Relaxed structures from a DFT study of MoCl5 adsorbed on bare Al(111)

They can include metastable forms and reference structures, such as a clean host or a free molecule. Learned potentials proposed many of the starting structures, and made any amorphous part.

A slab (Al64Cl5Mo, net moment 2.1 μB), relaxed in r2SCAN+rVV10 with the first 32 atoms held:
70
Lattice="11.281 0 0 -5.6405 9.7697 0 0 0 28" pbc="T T F"
Al 0 1.628 5
Al 2.82 1.628 5
Al 5.641 1.628 5
Al 8.461 1.628 5
Al -1.41 4.071 5
Al 1.41 4.071 5
Al 4.23 4.071 5
Al 7.051 4.071 5
Al -2.82 6.513 5
Al 0 6.513 5
Al 2.82 6.513 5
Al 5.641 6.513 5
Al -4.23 8.956 5
Al -1.41 8.956 5
Al 1.41 8.956 5
Al 4.23 8.956 5
Al 1.41 0.814 7.303
Al 4.23 0.814 7.303
Al 7.051 0.814 7.303
Al 9.871 0.814 7.303
Al 0 3.257 7.303
Al 2.82 3.257 7.303
Al 5.641 3.257 7.303
Al 8.461 3.257 7.303
Al -1.41 5.699 7.303
Al 1.41 5.699 7.303
Al 4.23 5.699 7.303
Al 7.051 5.699 7.303
Al -2.82 8.141 7.303
Al 0 8.141 7.303
Al 2.82 8.141 7.303
Al 5.641 8.141 7.303
Al 5.646 0.018 9.568
Al 8.468 0.01 9.597
Al 1.394 2.444 9.603
Al -1.397 2.468 9.63
Al 4.212 2.453 9.586
Al 7.051 2.473 9.607
Al 2.801 4.888 9.597
Al 5.656 4.886 9.601
Al 8.456 4.853 9.622
Al -1.381 7.311 9.591
Al 1.389 7.304 9.615
Al 4.211 7.337 9.588
Al -4.237 7.366 9.604
Al -5.631 9.751 9.619
Al -2.859 9.76 9.595
Al -0.039 4.888 9.675
Al -2.799 6.501 11.767
Al 5.576 6.532 11.817
Al -1.374 8.998 11.789
Al 0.052 1.556 11.911
Al 2.818 1.615 11.905
Al 8.466 1.637 11.89
Al 5.642 1.659 11.88
Al 1.424 4.068 11.913
Al 4.214 4.071 11.875
Al 2.8 6.515 11.913
Al 1.425 8.979 11.858
Al 4.24 8.957 11.937
Al 7.082 4.106 12.181
Al -0.033 6.529 12.241
Al -4.195 8.896 12.226
Al -1.353 3.991 12.298
Mo -2.322 5.808 14.262
Cl 6.839 4.484 14.427
Cl -3.645 8.074 14.367
Cl -0.126 6.95 14.495
Cl -1.136 3.685 14.615
Cl -2.505 6.019 16.592

A slab (Al64Cl5Mo, net moment 2.5 μB), relaxed in r2SCAN+rVV10 with the first 32 atoms held:
70
Lattice="11.281 0 0 -5.6405 9.7697 0 0 0 28" pbc="T T F"
Al 0 1.628 5
Al 2.82 1.628 5
Al 5.641 1.628 5
Al 8.461 1.628 5
Al -1.41 4.071 5
Al 1.41 4.071 5
Al 4.23 4.071 5
Al 7.051 4.071 5
Al -2.82 6.513 5
Al 0 6.513 5
Al 2.82 6.513 5
Al 5.641 6.513 5
Al -4.23 8.956 5
Al -1.41 8.956 5
Al 1.41 8.956 5
Al 4.23 8.956 5
Al 1.41 0.814 7.303
Al 4.23 0.814 7.303
Al 7.051 0.814 7.303
Al 9.871 0.814 7.303
Al 0 3.257 7.303
Al 2.82 3.257 7.303
Al 5.641 3.257 7.303
Al 8.461 3.257 7.303
Al -1.41 5.699 7.303
Al 1.41 5.699 7.303
Al 4.23 5.699 7.303
Al 7.051 5.699 7.303
Al -2.82 8.141 7.303
Al 0 8.141 7.303
Al 2.82 8.141 7.303
Al 5.641 8.141 7.303
Al 0.005 0.015 9.59
Al 2.822 0.012 9.622
Al 4.207 2.443 9.606
Al 7.033 2.432 9.602
Al 9.857 2.433 9.591
Al 1.401 2.468 9.614
Al -2.819 4.919 9.608
Al 0.028 4.88 9.611
Al 2.788 4.87 9.596
Al 5.623 4.883 9.588
Al -4.225 7.322 9.613
Al 4.241 7.331 9.567
Al -1.459 7.355 9.632
Al 1.405 7.361 9.593
Al 2.787 9.757 9.616
Al -0.027 9.731 9.676
Al -1.43 4.029 11.826
Al 2.868 6.519 11.791
Al -0.025 6.565 11.777
Al 0.002 1.644 11.911
Al 5.637 1.639 11.9
Al 8.456 1.62 11.911
Al 2.778 1.705 11.911
Al 4.205 4.085 11.92
Al 7.025 4.061 11.873
Al 5.652 6.506 11.898
Al -4.225 8.958 11.899
Al 4.272 8.958 11.857
Al 1.374 4.144 12.222
Al -2.809 6.509 12.192
Al 1.44 8.924 12.226
Al -1.45 9.022 12.258
Cl 0.96 4.951 14.401
Mo -0.329 7.218 14.351
Cl -2.563 6.104 14.454
Cl 1.756 8.56 14.489
Cl -1.551 9.332 14.589
Cl -0.237 6.972 16.674

A slab (Al64Cl5Mo, net moment 2.8 μB), relaxed in rev-vdW-DF2 with the first 32 atoms held:
70
Lattice="11.4311 0 0 -5.7155 9.8996 0 0 0 28.3724" pbc="T T F"
Al 0 1.65 5.066
Al 2.857 1.65 5.066
Al 5.716 1.65 5.066
Al 8.573 1.65 5.066
Al -1.429 4.125 5.066
Al 1.429 4.125 5.066
Al 4.286 4.125 5.066
Al 7.145 4.125 5.066
Al -2.857 6.6 5.066
Al 0 6.6 5.066
Al 2.857 6.6 5.066
Al 5.716 6.6 5.066
Al -4.286 9.075 5.066
Al -1.429 9.075 5.066
Al 1.429 9.075 5.066
Al 4.286 9.075 5.066
Al 1.429 0.825 7.4
Al 4.286 0.825 7.4
Al 7.145 0.825 7.4
Al 10.002 0.825 7.4
Al 0 3.3 7.4
Al 2.858 3.3 7.4
Al 5.716 3.3 7.4
Al 8.573 3.3 7.4
Al -1.429 5.775 7.4
Al 1.429 5.775 7.4
Al 4.286 5.775 7.4
Al 7.145 5.775 7.4
Al -2.857 8.249 7.4
Al 0 8.249 7.4
Al 2.858 8.249 7.4
Al 5.716 8.249 7.4
Al 2.854 0.014 9.694
Al 1.45 2.456 9.694
Al 4.303 2.485 9.715
Al -0.02 4.913 9.732
Al 2.869 4.994 9.716
Al 5.731 4.963 9.75
Al -1.475 7.41 9.723
Al 7.143 7.412 9.742
Al 0.046 9.88 9.726
Al 5.694 9.884 9.721
Al -1.433 2.492 9.758
Al 7.159 2.489 9.755
Al -2.835 4.971 9.77
Al 1.478 7.438 9.774
Al 4.278 7.406 9.768
Al 2.848 9.882 9.778
Al 1.48 4.06 11.949
Al 0.01 6.588 11.93
Al -1.448 9.117 11.948
Al 0.015 1.589 12.041
Al -4.305 9.067 12.028
Al 2.882 1.641 12.069
Al 8.579 1.637 12.127
Al 5.745 1.674 12.063
Al 4.335 4.112 12.055
Al 7.232 4.157 12.118
Al 5.73 6.581 12.109
Al 4.219 9.003 12.127
Al -1.34 4.104 12.406
Al -2.801 6.652 12.418
Al 1.385 9.051 12.431
Al 2.839 6.516 12.473
Cl -0.734 4.183 14.679
Cl 2.463 6.035 14.736
Mo 0.019 6.563 14.658
Cl -2.424 7.09 14.695
Cl 0.765 8.951 14.693
Cl 0.007 6.574 16.994

A slab (Al64Cl5Mo, net moment 2.8 μB), relaxed in vdW-DF2 with the first 32 atoms held:
70
Lattice="11.5698 0 0 -5.7849 10.0198 0 0 0 28.7168" pbc="T T F"
Al 0 1.67 5.128
Al 2.892 1.67 5.128
Al 5.785 1.67 5.128
Al 8.678 1.67 5.128
Al -1.446 4.175 5.128
Al 1.446 4.175 5.128
Al 4.338 4.175 5.128
Al 7.231 4.175 5.128
Al -2.892 6.68 5.128
Al 0 6.68 5.128
Al 2.892 6.68 5.128
Al 5.785 6.68 5.128
Al -4.338 9.185 5.128
Al -1.446 9.185 5.128
Al 1.446 9.185 5.128
Al 4.338 9.185 5.128
Al 1.446 0.835 7.49
Al 4.338 0.835 7.49
Al 7.231 0.835 7.49
Al 10.124 0.835 7.49
Al 0 3.34 7.49
Al 2.892 3.34 7.49
Al 5.785 3.34 7.49
Al 8.678 3.34 7.49
Al -1.446 5.845 7.49
Al 1.446 5.845 7.49
Al 4.338 5.845 7.49
Al 7.231 5.845 7.49
Al -2.892 8.349 7.49
Al 0 8.349 7.49
Al 2.892 8.349 7.49
Al 5.785 8.349 7.49
Al 8.683 0.003 9.84
Al 11.518 0.052 9.813
Al 1.408 2.521 9.809
Al 4.383 2.547 9.803
Al 2.936 4.978 9.772
Al -1.457 7.445 9.815
Al 4.294 7.508 9.754
Al 7.208 7.521 9.797
Al 0.083 9.935 9.841
Al -2.94 10.007 9.752
Al 7.261 2.523 9.856
Al -0.021 4.985 9.915
Al 5.796 5.008 10.027
Al -2.884 5.011 10.098
Al 1.404 7.406 10.062
Al 10.069 2.53 10.207
Al -1.508 9.2 12.033
Al 3.055 1.637 12.063
Al 5.688 6.996 12.121
Al -4.404 9.268 12.093
Al 5.797 1.623 12.184
Al 1.864 4.064 12.167
Al 3.146 8.187 12.153
Al 0.268 1.724 12.285
Al 5.937 4.323 12.839
Al 1.063 6.582 12.79
Al 8.56 5.001 12.902
Al 9.406 2.41 13.046
Al 7.885 0.291 13.344
Al 3.652 5.69 13.53
Al -1.514 7.082 13.598
Al -0.377 4.3 13.7
Cl 1.532 9.526 15.468
Cl 3.373 6.268 15.736
Mo 0.886 7.021 15.672
Cl -1.57 7.737 15.796
Cl 0.176 4.554 15.934
Cl 1.067 7.242 18.047

A slab (Al64), relaxed in vdW-DF2 with the first 32 atoms held:
64
Lattice="11.5698 0 0 -5.7849 10.0198 0 0 0 28.7168" pbc="T T F"
Al 0 1.67 5.128
Al 2.892 1.67 5.128
Al 5.785 1.67 5.128
Al 8.678 1.67 5.128
Al -1.446 4.175 5.128
Al 1.446 4.175 5.128
Al 4.338 4.175 5.128
Al 7.231 4.175 5.128
Al -2.892 6.68 5.128
Al 0 6.68 5.128
Al 2.892 6.68 5.128
Al 5.785 6.68 5.128
Al -4.338 9.185 5.128
Al -1.446 9.185 5.128
Al 1.446 9.185 5.128
Al 4.338 9.185 5.128
Al 1.446 0.835 7.49
Al 4.338 0.835 7.49
Al 7.231 0.835 7.49
Al 10.124 0.835 7.49
Al 0 3.34 7.49
Al 2.892 3.34 7.49
Al 5.785 3.34 7.49
Al 8.678 3.34 7.49
Al -1.446 5.845 7.49
Al 1.446 5.845 7.49
Al 4.338 5.845 7.49
Al 7.231 5.845 7.49
Al -2.892 8.349 7.49
Al 0 8.349 7.49
Al 2.892 8.349 7.49
Al 5.785 8.349 7.49
Al 5.787 0.006 9.808
Al 8.716 0.048 9.809
Al 1.455 2.444 9.803
Al -1.436 2.591 9.809
Al 4.368 2.561 9.793
Al -0.008 4.988 9.85
Al -1.439 7.477 9.802
Al 1.43 7.522 9.808
Al 7.224 7.492 9.816
Al 4.3 7.567 9.823
Al -2.875 9.95 9.793
Al 5.76 10 9.812
Al 7.23 2.68 9.874
Al 2.903 5.022 9.898
Al -2.883 5.087 10.045
Al 5.755 5.052 10.1
Al 0.085 1.506 12.149
Al 2.978 1.547 12.084
Al 5.711 1.807 12.137
Al 8.794 1.777 12.118
Al 1.507 3.946 12.11
Al -4.37 9.113 12.142
Al 1.495 9.485 12.147
Al 5.506 6.946 12.212
Al 2.714 7.098 12.203
Al -1.409 9.009 12.159
Al -0.985 6.172 12.27
Al 8.538 4.44 12.808
Al 5.95 4.37 12.986
Al -0.7 3.566 13.799
Al 3.507 4.987 13.775
Al 1.018 5.743 14.178
